Simulation summary

1. Fe2Ga2GeN5 (C2): r2SCAN meta-GGA noncollinear stabilization energy relative to the most stable collinear configuration 0.0 meV per magnetic atom, energy gain of noncollinear order at fixed geometry 0.0 meV per magnetic atom, noncoplanar energy gain ΔE vs. the lowest collinear or coplanar spin arrangement 0.0 meV per magnetic atom, energy lowering from the trial's own spin structure to the most stable one found, whether collinear or non-collinear 0.0 meV per magnetic atom, net magnetization per magnetic atom after relaxation of the spin directions 0.00 μ_B, magnetisation with non-collinear order allowed 0.00 T
2. KCu2Mo2Cl9 (P-6): r2SCAN meta-GGA noncollinear stabilization energy relative to the most stable collinear configuration 0.0 meV per magnetic atom, energy gain of noncollinear order at fixed geometry 0.0 meV per magnetic atom, noncoplanar energy gain ΔE vs. the lowest collinear or coplanar spin arrangement 0.0 meV per magnetic atom, energy lowering from the trial's own spin structure to the most stable one found, whether collinear or non-collinear 0.0 meV per magnetic atom, net magnetization per magnetic atom after relaxation of the spin directions 0.00 μ_B, magnetisation with non-collinear order allowed 0.00 T